We ran PBE+D3(BJ) on Janus SnSSe (P3m1) ((0001) plane strained biaxially by -1.6%) and found that its out-of-plane strain normal to (0001) is 1.479 %.

When Ga3AlP4 (R3m) (+2.4% biaxial strain in the (0001) plane) is calculated with DFT-PBE, the out-of-plane strain normal to (0001) is -0.997 %.

We ran DFT-PBEsol on 4H-ZnS ((0001) plane strained biaxially by +0.8%) and found that its out-of-plane strain normal to (0001) is -0.518 %.

We ran DFT-r2SCAN on Zr4WC5 (R-3m) ((0001) plane strained biaxially by +1%) and found that its out-of-plane strain normal to (0001) is -0.573 %.

When PbGe2C (P3m1) ((0001) plane strained biaxially by -1%) is calculated with rev-vdW-DF2, the out-of-plane strain normal to (0001) is 0.815 %.

When Sn7Si5 (P3m1) ((0001) plane strained biaxially by -2%) is calculated with DFT-PBE, the out-of-plane strain normal to (0001) is 1.266 %.

When Al2PAs (R3m) ((0001) plane strained biaxially by -0.75%) is calculated with DFT-PBE, the out-of-plane strain normal to (0001) is 0.380 %.

We ran PBE+D3(BJ) on MoReS3Se (P3m1) ((0001) plane strained biaxially by -1.5%) and found that its out-of-plane strain normal to (0001) is 1.239 %.

When YAlO3 (R-3c) ((0001) plane strained biaxially by +0.5%) is calculated with DFT-PBEsol, the out-of-plane strain normal to (0001) is -0.254 %.

When WSnS4 (P-6m2) ((0001) plane strained biaxially by +1.2%) is calculated with PBE+D3(BJ), the out-of-plane strain normal to (0001) is -0.420 %.

We ran DFT-PBEsol on Co4NiSi10 (R-3m) ((0001) plane strained biaxially by +2%) and found that its out-of-plane strain normal to (0001) is -1.361 %.

We ran DFT-PBEsol on In2Al3P3As2 (R3m) ((0001) plane strained biaxially by +0.8%) and found that its out-of-plane strain normal to (0001) is -0.453 %.

When LiNbO2 (P63/mmc) (+1% biaxial strain in the (0001) plane) is calculated with DFT-PBEsol, the out-of-plane strain normal to (0001) is -0.343 %.

We ran DFT-PBE on Sc2H3P3O9 (P63/m) (+1.2% biaxial strain in the (0001) plane) and found that its out-of-plane strain normal to (0001) is -0.243 %.

We ran DFT-PBEsol on CoZnAsBr (R3m) ((0001) plane strained biaxially by +1.2%) and found that its out-of-plane strain normal to (0001) is -0.774 %.

When alpha-AlAsO4 ((0001) plane strained biaxially by +1.5%) is calculated with DFT-PBEsol, the out-of-plane strain normal to (0001) is -0.570 %.

When InAlO3 (R3c) ((0001) plane strained biaxially by -2%) is calculated with DFT-PBE, the out-of-plane strain normal to (0001) is 1.404 %.

We ran DFT-PBEsol on CrFeCo4Ge2 (R-3m) ((0001) plane strained biaxially by -1%) and found that its out-of-plane strain normal to (0001) is 0.646 %.

We ran DFT-PBEsol on HgZnSSe (P3m1) ((0001) plane strained biaxially by +1.6%) and found that its out-of-plane strain normal to (0001) is -1.175 %.

We ran DFT-PBEsol on HfNbCN (R3m) ((0001) plane strained biaxially by +1.5%) and found that its out-of-plane strain normal to (0001) is -1.135 %.

When CaZrO3 (P3m1) ((0001) plane strained biaxially by +1%) is calculated with DFT (LDA), the out-of-plane strain normal to (0001) is -1.157 %.

We ran DFT-PBEsol on CaMn4O8 (R-3m) (-1% biaxial strain in the (0001) plane) and found that its out-of-plane strain normal to (0001) is 0.740 %.

We ran DFT (LDA) on Pb4Sn3Se7 (R-3m) ((0001) plane strained biaxially by -2%) and found that its out-of-plane strain normal to (0001) is 2.338 %.

We ran PBE+D3(BJ) on NbW2MoS8 (P3m1) ((0001) plane strained biaxially by -0.8%) and found that its out-of-plane strain normal to (0001) is 0.219 %.